{"compound": "first transition state in the aqueous cleavage of the Si-Ge bond of SiH-Ge at a corner of a ten-atom cage cut from silicon and capped with H, as on a (111) face, with Si elsewhere (a cluster model of SiGe) by water", "system": "3 further explicit waters, in pure water, associative path; at this point: Si-O forms and 2 H transfers", "method": "ωB97M-V/SMD//B3LYP-D4", "Wiberg bond index of the Si–Ge bond to the leaving group": 0.40, "net atomic charge of the silicon centre from intrinsic atomic orbitals [e]": 0.53, "partial charge on the leaving germanium from intrinsic atomic orbital analysis [e]": -0.26, "Wiberg bond index of the forming Si–O bond": 0.50}
{"compound": "second transition state (TS2) of Si–Ge bond oxidation by the HO2⁻ anion in water, Si(OH)2F–GeH3 SiGe model cluster", "system": "3 further explicit waters, etchant at 1 mol/L, multistep oxidation; at this point: Ge-O forms, Si-Ge breaks and O-O breaks", "method": "ωB97M-V/SMD//B3LYP-D4", "Wiberg bond index of the Si–Ge bond to the leaving group": 0.58, "net atomic charge of the silicon centre from intrinsic atomic orbitals [e]": 1.71, "partial charge on the leaving germanium from intrinsic atomic orbital analysis [e]": 0.10}
{"compound": "second transition state of H3PO4-aided water attack on the SiGe model cluster SiH(OH)2-GeH3 in aqueous solution (Si–Ge cleavage pathway)", "system": "3 further explicit waters, etchant at 1 mol/L, associative path; at this point: Si-Ge breaks", "method": "ωB97M-V/SMD//B3LYP-D4", "Wiberg bond index of the Si–Ge bond to the leaving group": 0.36, "net atomic charge of the silicon centre from intrinsic atomic orbitals [e]": 1.55, "partial charge on the leaving germanium from intrinsic atomic orbital analysis [e]": -0.29}
{"compound": "second intermediate in the aqueous oxidation of the Si-Ge bond of SiH2(OH)-GeH3 (a cluster model of SiGe) by peracetic acid with HF", "system": "3 further explicit waters, etchant at 1 mol/L, its parts already together, multistep oxidation; at this point: adduct", "method": "ωB97M-V/SMD//B3LYP-D4", "Wiberg bond index of the Si–Ge bond to the leaving group": 0.74, "net atomic charge of the silicon centre from intrinsic atomic orbitals [e]": 1.05, "partial charge on the leaving germanium from intrinsic atomic orbital analysis [e]": 0.08, "bond order (Wiberg) of the new Si–F linkage": 0.47}
{"compound": "first intermediate in the cleavage of the Si–Ge bond of the SiGe cluster model SiH2(GeH3)-GeH3 by OH⁻ in water", "system": "6 further explicit waters, etchant at 1 mol/L, associative path; at this point: adduct", "method": "ωB97M-V/SMD//B3LYP-D4", "Wiberg bond index of the Si–Ge bond to the leaving group": 0.96, "net atomic charge of the silicon centre from intrinsic atomic orbitals [e]": 0.76, "partial charge on the leaving germanium from intrinsic atomic orbital analysis [e]": 0.17, "bond order (Wiberg) of the new Si–O linkage": 0.56}
{"compound": "first transition state of Si-Ge bond scission in SiH(GeH3)(OH)-GeH3 (cluster model of SiGe) by acid hydrolysis with H3O⁺ in water", "system": "3 further explicit waters, etchant at 1 mol/L, direct path with no adduct; at this point: Si-O forms, Si-Ge breaks and H transfer", "method": "ωB97M-V/SMD//B3LYP-D4", "Wiberg bond index of the Si–Ge bond to the leaving group": 0.17, "net atomic charge of the silicon centre from intrinsic atomic orbitals [e]": 1.18, "partial charge on the leaving germanium from intrinsic atomic orbital analysis [e]": -0.37, "Wiberg bond index of the forming Si–O bond": 0.67}
{"compound": "second transition state in the aqueous oxidation of the Si-Ge bond of Si(OH)3-GeH3 (a cluster model of SiGe) by H2O2 with HF", "system": "3 further explicit waters, etchant at 1 mol/L, its parts already together, multistep oxidation; at this point: Ge-O forms, Si-Ge breaks, O-O breaks and 3 H transfers", "method": "ωB97M-V/SMD//B3LYP-D4", "Wiberg bond index of the Si–Ge bond to the leaving group": 0.60, "net atomic charge of the silicon centre from intrinsic atomic orbitals [e]": 1.67, "partial charge on the leaving germanium from intrinsic atomic orbital analysis [e]": 0.08}